Task: estimate the HSE06 with spin–orbit coupling result for SScSe (space group C2/m, no. 12).
Answer: thermopower S (undoped, T = 600 K) -66 uV/K and thermopower S (undoped, T = 900 K) -48 uV/K

Q: What does r2SCAN with spin–orbit coupling give for CoPZr (space group Pnma, no. 62) (remark: The undoped crystal's own electrons and holes change the coefficient by 10 μV/K or more up to 10²¹ per cm³ at 300 K, up to 10²¹ at 600 K and up to 10²¹ at 900 K, and the second set's often at heavier doping and lower temperature too. Those values, of which some even have their sign reversed, hang on the overlap, and on giving electrons and holes the same relaxation time. r2SCAN can close a real gap. HSE06 gives these bands no gap)?
A: The thermopower S (undoped, T = 300 K) is -18 uV/K, the thermopower S (undoped, T = 600 K) is -24 uV/K and the thermopower S (undoped, T = 900 K) is -29 uV/K.

Task: estimate the r2SCAN with spin–orbit coupling result for CuP$_{2}$Sm (space group I4/mmm, no. 139) (remark: The undoped crystal's own electrons and holes change the coefficient by 10 μV/K or more up to 10²¹ per cm³ at 300 K, up to 10²¹ at 600 K and up to 10²¹ at 900 K, and the second set's often at heavier doping and lower temperature too. Those values, of which some even have their sign reversed, hang on the overlap, and on giving electrons and holes the same relaxation time. r2SCAN can close a real gap. In the DFT code and without spin-orbit coupling, HSE06 gives these bands no gap).
Answer: Seebeck coefficient along a at zero doping and T = 300 K -1 uV/K, Seebeck coefficient along a at zero doping and T = 600 K -6 uV/K, Seebeck coefficient along a at zero doping and T = 900 K -10 uV/K, intrinsic c-axis thermopower at room temperature 10 uV/K, intrinsic c-axis thermopower at 600 K 23 uV/K and intrinsic c-axis thermopower at 900 K 36 uV/K

Q: What does HSE06 with spin–orbit coupling give for Ba$_{2}$Bi$_{2}$O$_{2}$Se$_{3}$ (space group C2/m, no. 12)?
A: The thermopower S (undoped, T = 900 K) is 14 uV/K.

Q: What does r2SCAN with spin–orbit coupling give for Ag$_{4}$K$_{2}$S$_{3}$ (space group C2/m, no. 12) (remark: The undoped crystal's own electrons and holes change the coefficient by 10 μV/K or more up to 10¹⁹ per cm³ at 600 K and up to 10¹⁹ at 900 K, and the second set's often at heavier doping and lower temperature too. Those values hang on the gap, and on giving electrons and holes the same relaxation time. r2SCAN usually makes a gap too narrow. HSE06 gives these bands a gap of 0.88 eV)?
A: The intrinsic S at room temperature along the principal axis with the smallest σ is -589 uV/K, the intrinsic S at T = 600 K along the principal axis with the smallest σ is -378 uV/K and the intrinsic S at T = 900 K along the principal axis with the smallest σ is -297 uV/K.

Task: estimate the HSE06 with spin–orbit coupling result for AsBa$_{2}$SbSn (space group P2$_{1}$/m, no. 11).
Answer: undoped Seebeck coefficient along the best-conducting direction at room temperature -358 uV/K, undoped Seebeck coefficient along the best-conducting direction at 600 K -220 uV/K, undoped Seebeck coefficient along the best-conducting direction at 900 K -181 uV/K, undoped Seebeck coefficient along the second-best conducting direction at room temperature -209 uV/K, undoped Seebeck coefficient along the second-best conducting direction at 600 K -128 uV/K and undoped Seebeck coefficient along the second-best conducting direction at 900 K -94 uV/K

Task: estimate the HSE06 with spin–orbit coupling result for Sr3SiO (space group Imma).
Answer: intrinsic c-axis thermopower at room temperature 119 uV/K, intrinsic c-axis thermopower at 600 K 17 uV/K and intrinsic c-axis thermopower at 900 K 8 uV/K

Task: estimate the r2SCAN with spin–orbit coupling result for Ba$_{6}$S$_{2}$Se$_{3}$Te (space group C2/m, no. 12).
Answer: thermopower S (undoped, T = 900 K) -479 uV/K